Calculated properties

At the PBE level, the (100) surface plane of lanthanum scandium aluminum oxide LaScAl2O6 (Imm2) (5.3 Å thick layer) (remark: doubtful: the cells may differ in a second way, such as a distortion that only some of them made, so their differences needn't come from the stated change) shows an ionization energy of 4.87 eV.

According to WC, the (001) surface plane of FeSi-type CoGe (9.3 Å thick layer) (remark: doubtful: it includes the strain energy of another functional's geometry) has an E_surf of 1.61 J m-2.

According to PBEsol, the hafnium iron antimonide Hf6FeSb2 (P-62m) has an E_form of -0.49 eV per atom.

According to LDA, a nanosheet of SnGeSe2 (P2_1/m) (2 layers thick) has an electron affinity of 4.19 eV.